DFT results

Si(100)-(2×1):H with one H on each dimer atom, etch step (*Si)2(*SiH)SiH + HBr(g) → (*Si)(*SiH)SiHBr + *SiH (HBr breaking the Si-Si back bond), lateral cell area of 1.18 nm² / ωB97M-V//r²SCAN+rVV10 (remark: not checked against measurements) / adsorption energy before reaction (negative if bound) -0.18 eV / reaction energy (from the separated reactants to the product) -0.33 eV
clean (001) surface of silicon with 2×1 periodicity, reaction NH3(g) → NH2* + H* (dissociative adsorption) at the two atoms of one dimer (bare Ge and bare Ge), 2.36 nm² slab cell / RPBE//r²SCAN+rVV10 (remark: not checked against measurements; the adsorbed state is at another site) / adsorption energy before reaction (negative if bound) -1.04 eV
hydroxylated α-cristobalite SiO₂(101) with 4.9 single silanols per nm², etch step (*CH2)(*O)2SiF + CH3F(g) → (*O)2SiF2 + *CH2(CH3) (CH3F breaking the Si-C back bond; CH2 in place of one of the site's O neighbours), lateral cell area of 1.63 nm² / rev-vdW-DF2//r²SCAN+rVV10 (remark: not checked against measurements) / adsorption energy before reaction (negative if bound) -0.30 eV
Ge(110) surface with its remaining dangling bonds terminated by H, reaction SiCl4(g) → SiCl3* + Cl* (dissociative adsorption) at two bonded surface atoms (bare Ge and bare Ge), 1.36 nm² slab cell / r²SCAN+rVV10 (remark: not checked against measurements) / adsorption energy before reaction (negative if bound) -0.36 eV / reaction energy (from the separated reactants to the product) -1.50 eV
clean monoclinic HfO₂(001) surface, etch step *HfF + HF(g) → *HfF-F + H (on 1 O) (HF splitting its H-F bond; once the site has reacted with 1 HF), lateral cell area of 1.06 nm² / ωB97M-V//r²SCAN+rVV10 (remark: not checked against measurements; the surface is metastable, as it has a lower form) / adsorption energy before reaction (negative if bound) -0.33 eV / reaction energy (from the separated reactants to the product) -2.64 eV